Compound  Functional  Remark  Binding energy of the free neutral atom to the sheet (positive if bound) [eV]
Al adatom on freestanding monolayer 1T-SnS2  r²SCAN+rVV10  depends on the cell's size; the adatom has sunk in, nearly as a split interstitial; the same atoms are lower as another defect; not checked against measurements  3.70
Ru atom at an interstitial site inside a suspended 2H-WS2 monolayer  rev-vdW-DF2  the same atoms are lower as another defect; not checked against measurements  1.44
an adatom of Cs on free-standing monolayer 2H-MoS2  DFT-HSE06  depends on the cell's size; not checked against measurements  1.83
Cl adatom defect in free-standing monolayer BiOCl  DFT-HSE06  not checked against measurements  0.21
Pd adatom on freestanding monolayer 1T-ZrSe2  r²SCAN+rVV10  not checked against measurements  3.90
Al adatom on free-standing monolayer GeSe (puckered)  r²SCAN+rVV10  the same atoms are lower as another defect; not checked against measurements  2.01